AgCu₃ in No. 123
functional: BEEF-vdW
remark: doubtful
average vF: 9.337 10⁵ m/s

Ti₂MoNi in No. 123
functional: DFT (r2SCAN)
remark: doubtful
average vF: 3.038 10⁵ m/s

TiPtAuCu in No. 119
functional: DFT (r2SCAN)
average vF: 1.688 10⁵ m/s

YZrCo₂ in No. 123
functional: DFT (PBEsol)
remark: doubtful
average vF: 3.214 10⁵ m/s